Computed values

formula, case, functional, remark, isotropic ⁷³Ge hyperfine constant [MHz], anisotropic ⁷³Ge hyperfine coupling constant b (A∥ = a + 2b) [MHz]
Ge-I, "iron in an interstitial position (Fe_i), at the measured lattice, charge +1, spin 3/2, about C3v symmetry, nucleus: Ge with 4 Ge at 2.44 to 2.45 Å, 4.75 Å from the atom with the most spin, mean of 3 alike", r2SCAN on HSE06 geometries, the isotropic part lacks core polarization, -1.68, -0.17